YAlO₃ perovskite
functional: r²SCAN
phonon thermal conductivity κph in the direction where it is highest, from the Boltzmann equation with r2SCAN at 300 K: 12.24 W/m·K

Zr2Ni2Cu (Immm), (121) surface, no spin
functional: r²SCAN
work function Φ: 4.11 eV

lithium titanium antimonide Li₁₁TiSb₅ (Cm, #8)
functional: r²SCAN
average volume per atom: 20.4 Å3/atom

Li₅MgIn₂ intermetallic (I4/mmm, #139)
functional: r²SCAN
density: 3.18 g cm⁻³
decomposition energy ΔEd (compound minus competing phases): 55 meV/atom
cohesive energy of the solid: 2.04 eV per atom
total density of states (TDOS) at EF: 0.37 per eV per atom

Ag2CdSnTe3S (Cm), (001) surface
functional: r2SCAN+rVV10
remark: may be polar
E_surf: 0.73 J/m²

magnesium gallium nitride MgGa₂N₂ (R3̄m, #166)
functional: strained cells' levels (r2SCAN, without spin-orbit coupling)
valence-band deformation potential: 5.1 eV

barium palladium antimonide BaPdSb₂ (Cmcm, #63)
functional: r²SCAN
formation enthalpy: -0.91 eV per atom

CaGa2S4 (Cccm)
functional: r²SCAN
remark: without LO-TO splitting
maximum zone-center phonon frequency (no LO-TO splitting): 414 cm-1

γ-MoC (P-6m2)
functional: r2SCAN+rVV10
formation enthalpy: -0.19 eV per atom
experiment: formation enthalpy = -8.4 kJ/mol (simple hexagonal, 298 K)

yttrium iridium oxide Y₆IrO₁₂ (R3̄, #148), temperature: 300, mass of: Y, mass: 227.0
functional: Boltzmann equation in r2SCAN, with Y's mass set to 227
remark: without scattering by spins
Tr(κph)/3 at T = 300 K from the phonon Boltzmann equation at the r2SCAN level, with one atomic species assigned a different mass: 4.51 W/m·K
largest eigenvalue of κ_lat (r2SCAN, phonon BTE, T = 300 K, one element's mass altered): 5.12 W/m·K
lattice thermal conductivity along the least conductive direction at 300 K (BTE, r2SCAN, one element's atomic mass modified): 4.21 W/m·K
lattice thermal conductivity anisotropy κ_max/κ_min at 300 K with one element's mass changed (BTE, r2SCAN): 1.22
κ_lat (avg., isotopically pure, 300 K, r2SCAN-BTE, mass of one element modified): 4.51 W/m·K
lattice thermal conductivity along the a axis at 300 K from the Boltzmann transport equation in r2SCAN with the atomic mass of one element changed: 4.21 W/m·K

ilmenite-type CaSnO₃
functional: r2SCANh
electronic part of the relative permittivity (εel): 3.44
frequency of the lowest Γ-point optical mode: 161 cm-1
maximum zone-center phonon frequency with LO-TO splitting: 665 cm-1

CsPbLaF6 (Imm2)
functional: r²SCAN
magnetic moment per atom: 0.00 μB/atom

lead zinc tin nitride PbZn₂SnN₄ (Pmn2₁, #31), temperature: 300, mass of: Sn, mass: 28.1
functional: Boltzmann equation in the hybrid HSE06, with Sn's mass set to 28.1
average lattice thermal conductivity at 300 K from the Boltzmann transport equation (HSE06, mass of one element changed): 32.95 W/m·K
lattice thermal conductivity along the most conductive direction at 300 K from the Boltzmann transport equation (HSE06, atomic mass of one element changed): 35.13 W/m·K
HSE06 Boltzmann-transport lattice thermal conductivity κl along the poorest-conducting direction at 300 K after mass substitution on one element: 31.10 W/m·K
HSE06 BTE anisotropy factor of κ_lat (max/min over directions) at T = 300 K with the mass of one atomic species changed: 1.13
isotopically pure κ_lat at 300 K (orientational average, phonon BTE, HSE06, mass substitution on one element): 33.77 W/m·K
mean relative phonon linewidth at 300 K (BTE, HSE06, one element's mass changed): 0.72 %

titanium tin oxide Ti₂SnO₆ (P3̄1m, #162)
functional: r2SCANh
magnetic moment per atom: 0.00 μB/atom

Al₂CS (P3̄m1, #164)
functional: r2SCAN+rVV10
density: 2.64 g cm⁻³
decomposition energy ΔEd (compound minus competing phases): -28 meV/atom
cohesive energy of the solid: 5.30 eV per atom

Ti2N2F (I4/mmm)
functional: r²SCAN
density: 4.51 g cm⁻³
decomposition energy ΔEd (compound minus competing phases): -27 meV/atom
cohesive energy of the solid: 6.28 eV per atom
total density of states (TDOS) at EF: 0.39 per eV per atom